PBEsol run on Pb-doped orthorhombic Pbcn HfO2 with 3.12% of cation sites doped and charge-compensating O vacancies on 1.56% of O sites, stress-free, Hf31PbO63 SQS supercell, one configuration (remark: not checked against measurements) finished: calculated bandgap energy (counting any defect levels) = 3.4 eV
r²SCAN run on Ti2N [P42/mnm], H trapped at a vacancy of Ti, H next to 3 Ti and 1 N, including the vacancy's formation, H taken from H2 gas, removed Ti referred to the pure element (remark: not checked against measurements) finished: heat of solution without zero-point correction = 2.98 eV, ZPE-corrected solution energy = 3.02 eV
r2SCAN+rVV10//rev-vdW-DF2 run on the reaction Al(N(CH3)2)2(Cp)* → Al(N(CH3)2)(Cp)* + N(CH3)2* on Al/Co-terminated CoAl(110) (remark: the same calculation in rev-vdW-DF2 missed its lab check; the slab's lower magnetic state isn't used) finished: energy of the activated complex relative to the reactant in the gas phase = -3.25 eV
LAK + defect scattering theory run on cubic Mo [Im-3m], substitutional Sn finished: residual resistivity per atomic percent in the dilute limit = 7.63 μΩ cm per at.%
PBEsol run on cubic Nb [Im-3m], migration of the Re_{Nb}–Vac_{Nb} pair, path: the lowest for long-range travel (remark: this method missed its lab check) finished: activation volume for migration (positive when the barrier increases with pressure) = 0.2 Å³
HSE06 ΔSCF on r2SCAN+rVV10 geometries run on a-Al2O3 (7.2 OH/nm²), Cl atom (bonded to Hf; accepting an H bond from O; Cl-Hf 2.47 Å; one of 2 alike) of intact adsorbed HfCl4, surface coverage 0.90 nm⁻² (remark: its lab check passed, but had no case like this; one small patch, and a learned potential made the glass; the surface is metastable, as it has a lower form; a bond of the surface opens) finished: binding energy Eb of the chlorine 2p3/2 level with respect to the vacuum level of the surface without adsorbates (calibrated to one measured line) = 202.89 eV
r2SCAN+rVV10 run on (100)-oriented 180° domain boundary in polar orthorhombic Hf0.5Zr0.5O2, space group Pca2_1, with the tetragonal pattern kept and the polar layers shifted by half a cell, cations ordered in planes that alternate along c, at -1% biaxial strain across the polar axis (remark: not checked against measurements) finished: EDW = 490.6 mJ/m², barrier for the whole wall to move one step, with oxygen staying in its cation tetrahedron = 5.7 mJ/m², threshold field Eth for barrierless rigid DW displacement at 0 K, O ions remaining in their cation tetrahedra = 0.76 MV/cm, cross-wall polarization change (O staying in its cation tetrahedron) = 114.2 μC cm⁻², domain-wall expansion (wall-normal) = 8 pm
one-shot HSE06 on r2SCAN+rVV10 orbitals and geometries run on polar o-phase (Pca21) Hf0.5Zr0.5O2 (101) film with 8 layers of metal ions and vacuum on both sides, polar axis c, Hf and Zr in alternate planes, at -3% biaxial strain, bare, faces named by its polarization as cut (remark: not checked against measurements; the film left that phase as it relaxed, and what it became depends on the search) finished: surface excess energy per unit area, averaged over both sides and referenced to the equally strained crystal = 1.626 J/m2, formation energy from unstrained monoclinic (P21/c) bulk = 583.8 meV per cation
optB88-vdW//rev-vdW-DF2 run on CF3CHO(ads) on Rh(211) (remark: the same calculation in rev-vdW-DF2 missed its lab check) finished: adsorption energy E_ads (negative = bound) = -1.62 eV, reaction energy of formation from gaseous H2O, CH4, HF and H2 = 3.06 eV
harmonic transition-state theory on optB88-vdW//rev-vdW-DF2 run on H2O(ad) + I(ad) → HI(ad) + OH(ad) on PtSi(011) (Si termination, b < a < c) (remark: the same calculation in rev-vdW-DF2 missed its lab check on barriers) finished: log10 of the forward rate constant in s⁻¹ at 200 °C, per site at unit coverages = 9.8, log10 of the forward rate constant in s⁻¹ at 300 °C, per site at unit coverages = 10.2, log10 of the forward rate constant in s⁻¹ at 400 °C, per site at unit coverages = 10.6, base-10 logarithm of the per-site reverse rate constant in s⁻¹ at 300 °C and unit coverages = 10.8
harmonic transition-state theory on rev-vdW-DF2 run on elementary step *SiI3OC(CH3)(CHC(CH3)(O)) → *acac + *SiI3 over RuSi(110) (CsCl-type, Ru/Si-terminated), acac: acetylacetonate (remark: this method missed its lab check on barriers; a lower, chelated state may have been missed; it probably has a faster way to split; only an estimate, as no saddle converged) finished: log10 kf(200 °C) in s⁻¹ = 6.1, log10 kf(300 °C) in s⁻¹ = 7.1, log10 kf(400 °C) in s⁻¹ = 7.9
optB88-vdW//rev-vdW-DF2 run on Ru(chd)(CO)3 adsorbed on Al-terminated RuAl(100) precovered with 14.9 Al per nm², 1.61 nm² cell, chd: 1,3-cyclohexadiene (remark: the same calculation in rev-vdW-DF2 missed its lab check on clean surfaces; the surface itself rearranges; the layer is metastable) finished: adsorption energy E_ads (negative = bound) = -1.22 eV
r2SCAN+rVV10 run on polar orthorhombic (Pca21) ZrO2 with Mg on 3.12% of the cation sites and compensating vacancies on 1.56% of the O sites, (001) film at +3% biaxial strain, one quasi-random Zr31MgO63 cell, lowest unconstrained path found for polarization reversal in 32 formula units (remark: not checked against measurements; the path passes a structure below both polar states; its saddle is one of uniform reversal) finished: ferroelectric switching energy barrier = 9.0 meV per formula unit
scalar-relativistic r2SCAN run on single gas-phase pair of neutral Ne and Sc atoms, unrestricted formalism, lowest electronic state obtained finished: expectation value of the S² operator with the atoms 0.9 Å apart = 0.79, expectation value of the S² operator with the atoms 1 Å apart = 0.77, expectation value of the S² operator with the atoms 1.1 Å apart = 0.77, expectation value of the S² operator with the atoms 1.2 Å apart = 0.77, expectation value of the S² operator with the atoms 1.3 Å apart = 0.77, expectation value of the S² operator with the atoms 1.4 Å apart = 0.78
r²SCAN run on wurtzite AlN [P63mc], Ru-on-Al substitution, spin magnetic moments of 0 and 1 μB in charge states +1 and 0, respectively (remark: such energies were too low in their lab check) finished: vertical emission energy for radiative capture of an electron by the defect in charge state +1 = 1.86 eV, optical ionization energy (vertical) for electron detrapping from charge 0 = 3.32 eV, photon energy of vertical emission on hole capture at charge 0, if radiative = 1.59 eV, vertical photoionization energy for hole emission from charge state +1 = 3.04 eV
transition-state theory on r2SCAN+rVV10 run on bare W(110), reaction Mo(CO)6 → Mo(CO)5* + CO*, 1.13 nm² cell, gas at 10 Pa (remark: this method missed its lab check on sticking probabilities; from a constrained structure, not a true saddle; the adsorbed molecule has a nearly broken bond; with estimated vibrations) finished: common logarithm of the net per-site reaction rate in s⁻¹ at 150 °C, competition from other reactions ignored = 4.2, common logarithm of the net per-site reaction rate in s⁻¹ at 250 °C, competition from other reactions ignored = 4.2, common logarithm of the net per-site reaction rate in s⁻¹ at 350 °C, competition from other reactions ignored = 4.1, common logarithm of the net per-site reaction rate in s⁻¹ at 450 °C, competition from other reactions ignored = 4.0